Computed values

r²SCAN run on GaV₂₃Sc₄Ge₂₄(010) slab (C2) finished: surface energy = 1.58 J/m^2
r2SCAN+U+rVV10 run on Ni₂LiNaI₂O₁₂ (P2) finished: enthalpy of formation = -0.83 eV per atom
r²SCAN run on Cu₄Pd₈Y (I4/mmm) finished: enthalpy of formation = -0.34 eV per atom
r2SCAN+rVV10 run on ZnY₂Se₄ (Fd-3m) finished: enthalpy of formation = -1.75 eV per atom
r2SCAN+rVV10 run on SnTe₅(11-23) slab (P-3m1) finished: surface energy = 0.32 J/m^2
HSE run on PX-phase lead titanate finished: smallest vertical energy difference, up to 5 eV, between the electron band and the next band near the conduction band edge in HSE06 = 0.20 eV
r2SCAN+rVV10 run on Sn₂₄Ge₇WTe₃₂ (R3m) finished: volume = 30.9 Å3/atom
r2SCAN+rVV10 run on Pb9TiO11 (P4), (001) surface finished: surface energy = 0.20 J/m^2
HSE run on Zn₂PbGeN₄ (Pmn2₁) finished: calculated energy gap = 1.02 eV
GLLB-SC run on perovskite calcium titanate (Pnma) finished: calculated difference between the direct and fundamental band gaps (GLLB-SC) = 0.00 eV
derived from HSE06, and from the study of doping limits (r2SCAN, against HSE06's band edges) run on SrCrO4 (I41/a) finished: doping-limit window width = 2.76 eV
r²SCAN run on NiFe₃Mo₆N₂(100) slab (P2₁) finished: surface energy = 2.90 J/m^2
r2SCAN+U run on V₅Cs₂O₁₃ (I4mm) finished: calculated minimum direct band gap = 1.49 eV, calculated Eg^SOC = 1.46 eV
G0W0 from r2SCAN, before the exciton run on low-barium disilicate finished: calculated G₀W₀ quasiparticle gap (excitonic effects neglected) = 8.00 eV
optB86b-vdW run on Sb₄Te₃Se₃ (R3m) finished: volume = 29.9 Å3/atom
r²SCAN run on chalcopyrite zinc tin arsenide(110) slab finished: surface energy = 0.67 J/m^2
r²SCAN run on Pt₂CaGe₂(112) slab (P4/nmm) finished: surface energy = 0.88 J/m^2
r2SCAN+rVV10 run on Sb₄Te₂SeS₃ (Pmc2₁) finished: total magnetic moment per atom = 0.00 Bohr magnetons per atom
r²SCAN run on Fe13Ga3 (Amm2), (100) surface (remark: on the second side of (100), next to Fe) finished: Ea(NH₃* dissociation, r2SCAN) = 1.01 eV, r2SCAN NH₃(g) dissociative chemisorption barrier = 0.40 eV, final-state energy for NH₃ dissociation onto adjacent sites (r2SCAN) = -0.99 eV, NH₃ dissociation TS energy (r2SCAN) = 0.399 eV
r²SCAN run on GaHo₃Se₂ (Immm) finished: bulk modulus K = 76 GPa
r2SCAN+rVV10 run on CaSrGe (Pnma) finished: total magnetic moment per atom = 0.00 Bohr magnetons per atom
r²SCAN run on IrAsSe (P2₁3) finished: D_calc = 10.80 g/cm³, formation energy ΔEcp relative to the most competing phases = 8 meV atom⁻¹, E_coh = 4.77 eV per atom [experiment: IrAsSe (pyrite type, Pa-3): density 10.97 g/cm³ (298 K, X-ray density)]
r2SCAN+rVV10 run on half-Heusler BiNiY finished: bulk modulus K = 91 GPa
rev-vdW-DF2 run on AsSe₂ (C2/m) finished: D_calc = 5.22 g/cm³, formation energy ΔEcp relative to the most competing phases = 27 meV atom⁻¹